Calculated properties

Ba2AuCu(11-20) [R3m, No. 160], thickness t = 4.5 Å; HSE06; work function φ 2.60 eV